Calculated properties

1. Hf2ZrSe5Te, two-dimensional (2D) nanosheet: LDA (remark: doubtful) work function 5.22 eV
2. Y2CdS4 [#141], Bi substitutional on Cd (Bi_Cd), 1 out of 4: r²SCAN substitution energy 2.28 eV